Y$_{4}$Au$_{5}$In (space group P4/mmm), neutral antisite Y on the Au sublattice (YAu) (next to 6 Au and 8 Y), 40-atom cell by DFT (r2SCAN) (remark: doubtful: the average over energy may be far from the value at the Fermi level itself, and can even change the other way) => density of states within about 0.4 eV of the Fermi level 0.606 states/eV per atom
NbVMoAl (space group Ama2) by DFT-PBEsol => density of states within about 0.4 eV of the Fermi level 1.129 states/eV per atom, energy of mixing from V2MoAl and Nb2MoAl in the Ama2 structure 38.83 meV/atom
K4W2OCl10 (space group Fmmm), Se substituting for Cl (3-fold site), 1 in 20 by r²SCAN+SOC => density of states within about 0.4 eV of the Fermi level 0.448 states/eV per atom
Ti$_{11}$Sb$_{5}$ (space group C2), neutral N interstitial defect (N$_\text{i}$), 32-atom cell by DFT-PBEsol => density of states within about 0.4 eV of the Fermi level 0.952 states/eV per atom
Ti$_{2}$Co$_{3}$Ni (space group R-3m), substitutional Zr on the Ti site (ZrTi), 1 in 8 by DFT-PBEsol => density of states within about 0.4 eV of the Fermi level 1.335 states/eV per atom, spin polarisation near the Fermi level -13.69 %, net spin moment of the cell 5.028 μB, largest spin moment on one atom 0.498 μB
hcp silver (space group P6$_{3}$/mmc) by hybrid DFT (HSE06) => density of states within about 0.4 eV of the Fermi level 0.252 states/eV per atom
Y4Au3Zn (space group Pmm2), neutral Zn vacancy, 32-atom cell by DFT-PBEsol => density of states within about 0.4 eV of the Fermi level 0.831 states/eV per atom
La2RhPtP2 (space group P3m1), neutral Rh vacancy, 54-atom cell by mBEEF => density of states within about 0.4 eV of the Fermi level 0.373 states/eV per atom
epsilon-Ti2N (space group P42/mnm), Ce substituting for Ti, 25% Ce by hybrid DFT (HSE06) => density of states within about 0.4 eV of the Fermi level 0.559 states/eV per atom
γ2-Mn$_{5}$Al$_{8}$, substitutional Li on the Al site (LiAl) (next to 7 Al and 5 Mn), 1 in 16 by DFT-PBEsol (remark: doubtful) => density of states within about 0.4 eV of the Fermi level 0.701 states/eV per atom
La2CoPdC (space group P4/mmm) by DFT (r2SCAN) => density of states within about 0.4 eV of the Fermi level 0.487 states/eV per atom, shear modulus (Hill average) 36.13 GPa, Young's modulus (Hill average) 96.86 GPa, elastic constant C11 175.1 GPa, elastic constant C12 63.64 GPa, elastic constant C13 37.34 GPa
Sr2NiCuAs2 (space group P-6m2), neutral Cu-on-As antisite (next to 3 Ni), 24-atom cell by BEEF-vdW (remark: doubtful) => density of states within about 0.4 eV of the Fermi level 0.440 states/eV per atom
Sc$_{4}$IrCu$_{2}$In (space group C2/m) by DFT (r2SCAN) => density of states within about 0.4 eV of the Fermi level 0.587 states/eV per atom
V$_{3}$Mn$_{2}$Al$_{2}$ (space group R-3m), neutral antisite Mn on the Al sublattice (Mn$_\text{Al}$), 28-atom cell by MGGAC (remark: doubtful) => density of states within about 0.4 eV of the Fermi level 0.562 states/eV per atom, largest spin moment on one atom 3.448 μB
LiNiH3 (space group Pm-3m), F substituting for H, 1 in 24 by DFT (LDA) => density of states within about 0.4 eV of the Fermi level 0.153 states/eV per atom
Ga$_{4}$AlBN$_{4}$Sb$_{2}$ (space group Cm) by vdW-DF3-opt2 => density of states within about 0.4 eV of the Fermi level 0.161 states/eV per atom
Ba$_{5}$InAl$_{5}$ (space group P-6m2) by DFT (r2SCAN) => density of states within about 0.4 eV of the Fermi level 0.617 states/eV per atom
α-titanium(III) oxide by PBEsol+SOC => density of states within about 0.4 eV of the Fermi level 0.585 states/eV per atom
Yb$_{2}$Ni$_{4}$As$_{3}$P (space group Amm2) by hybrid DFT (HSE06) => density of states within about 0.4 eV of the Fermi level 0.352 states/eV per atom, energy of mixing from YbNi2P2 and YbNi2As2 in the I4/mmm structure 0.346 meV/atom
ordered Hf$_{0.5}$Ti$_{0.5}$Al (space group P4/mmm) by DFT (r2SCAN) => density of states within about 0.4 eV of the Fermi level 0.730 states/eV per atom
SnPtS3Te (space group Cm) by r²SCAN+D3(BJ) => density of states within about 0.4 eV of the Fermi level 0.127 states/eV per atom
Ag$_{3}$GaAl$_{2}$ (space group Pmmn) by r²SCAN+D3(BJ)-ATM+SOC (remark: doubtful) => density of states within about 0.4 eV of the Fermi level 0.213 states/eV per atom
YCu$_{3}$O$_{4}$ (space group Pm-3n), neutral O vacancy (VO), 32-atom cell by DFT (r2SCAN) (remark: doubtful: the average over energy may be far from the value at the Fermi level itself, and can even change the other way) => density of states within about 0.4 eV of the Fermi level 0.373 states/eV per atom
Ta$_{5}$Ga$_{2}$C$_{3}$ (space group R-3m) by DFT (LDA) => density of states within about 0.4 eV of the Fermi level 0.284 states/eV per atom